First-principles data

formula & space group & theory & reflectance (λ = 450 nm) [%] & reflectance (λ = 550 nm) [%] & reflectance (λ = 633 nm) [%] & reflectance (λ = 650 nm) [%] \\
\hline
tetragonal CaLa2O2 & I4/mmm & r²SCAN+rVV10 & 13 & 23 & 36 & 39 \\
orthorhombic IrCu3Zn4 & Pmma & r²SCAN & 54 & 63 & 69 & 70 \\
ScMgNiIr & F-43m & r²SCAN & 38 & 49 & 64 & 66 \\
tetragonal Sc2Pd2Ag & P4/mbm & r²SCAN & 41 & 47 & 54 & 54 \\
hexagonal Sr2Au3Sn6 & P-62m & r²SCAN & 58 & 58 & 63 & 62 \\
tetragonal Nb2FePt & P4/mmm & r²SCAN & 58 & 58 & 60 & 61 \\
monoclinic Y5As4Te & C2/m & r²SCAN+rVV10 & 36 & 35 & 32 & 32 \\
rhombohedral Zr2CP & R-3m & r²SCAN & 41 & 41 & 42 & 41 \\
Mg4Pd15Zn & P4/mmm & r²SCAN & 61 & 59 & 58 & 59 \\
SrCu6Sb2 & P4/mmm & r²SCAN & 41 & 52 & 52 & 52 \\
cubic K3Hg4F12 & Im-3 & r²SCAN & 4 & 4 & 2 & 2 \\
orthorhombic Ba5Si6 & Cmmm & r²SCAN & 39 & 35 & 36 & 35 \\
tetragonal YbRh2Ge2 & I4/mmm & r²SCAN & 43 & 51 & 51 & 51 \\
tetragonal Ca2RhZn3Ge4 & P-4m2 & r²SCAN & 53 & 51 & 55 & 57 \\
Y2InS & R-3m & r²SCAN+rVV10 & 41 & 58 & 59 & 58 \\
monoclinic MgIn6Bi & C2/m & r²SCAN & 79 & 79 & 78 & 78 \\
Li2MgIr & P-43m & r²SCAN & 61 & 64 & 68 & 68 \\
orthorhombic Ta8Pt & Fmmm & r²SCAN & 54 & 63 & 63 & 64 \\
BaInGeF & P4/nmm & r²SCAN+rVV10 & 45 & 53 & 46 & 44 \\
La2NiPd & Amm2 & r²SCAN & 49 & 52 & 57 & 58 \\
tetragonal Ti2CrNi9 & P4/mmm & r²SCAN & 68 & 65 & 65 & 65 \\
Ta3Ga2C & P4132 & r²SCAN & 49 & 54 & 59 & 58 \\
cubic BiPdSe & P213 & r²SCAN & 51 & 49 & 51 & 52 \\
hexagonal TiPH & P-6m2 & r²SCAN & 45 & 55 & 56 & 56 \\
SnP & P4/mmm & r²SCAN & 71 & 63 & 61 & 60 \\
tetragonal TbRu2P2 & I4/mmm & r²SCAN & 41 & 45 & 47 & 47 \\
tetragonal Zr4RuRh3 & I4/mmm & r²SCAN & 41 & 42 & 50 & 51 \\
trigonal Hf3TiAs2P2 & P3m1 & r²SCAN & 45 & 47 & 48 & 49 \\
hexagonal Hf3Rh2CuAl3 & P-62m & r²SCAN & 54 & 55 & 56 & 58 \\
orthorhombic La2Pd2Au & Cmmm & r²SCAN & 39 & 40 & 46 & 47 \\
tetragonal Sn5SbTe4 & I4/m & r²SCAN+rVV10 & 75 & 70 & 78 & 78 \\
tetragonal UFe2Ge2 & I4/mmm & r²SCAN & 41 & 47 & 48 & 49 \\